* CsZnCl₃ (space group Pm3̄m, cubic): PBEsol+D3 electron band mass 0.21 m_0
* half-Heusler niobium iron antimonide: GGA-PBEsol electron band mass 0.30 m_0